Calculated properties

We ran mBEEF on Fe3CoNi8 (space group Cmmm) (+1.5% biaxial strain in the (001) plane) and found that its DOS within ~0.4 eV of E_F is 0.536 states/eV per atom, its spin polarization near the Fermi level is -47.43 % and its largest on-site spin moment is 3.116 Bohr magnetons.
We ran DFT-PBEsol on ordered PbTe0.75Se0.25 (space group Pm-3m) and found that its cell volume per atom is 32.0 A^3/atom.
We ran PET-OMat-S (machine-learned potential) on Mg3HfSe2Br6 (space group P21/c) (remark: without LO-TO splitting) and found that its top zone-centre optical mode is 372 cm^-1.
When Nb6FeSb2 (space group P-62m) is calculated with DFT-PBEsol, the cell volume per atom is 17.7 A^3/atom.